Computed values

Within HSE06-D3(BJ)//r2SCAN+rVV10, a neutral Bi atom on Si's site in clean Si(001)-2×1, with its top layer of Sb (2.36 nm² cell) (remark: r2SCAN+rVV10 missed its lab check; its electronic state is in doubt) is found to have a segregation energy from the ninth atomic layer to the third atomic layer (between the dimer rows) (negative if favourable) of -0.18 eV, a segregation energy from the ninth atomic layer to the fourth atomic layer (between the dimer rows) (negative if favourable) of -0.15 eV and a segregation energy from the ninth atomic layer to the sixth atomic layer (negative if favourable) of -0.03 eV.